Compound	Symmetry	Method	Energy relative to the composition-weighted average of KNa2NiO2 and KLi2NiO2 in their I4/mmm forms [meV per atom]
KNaLiNiO2	I-4m2	PET-OMat-S (machine-learned potential)	36.55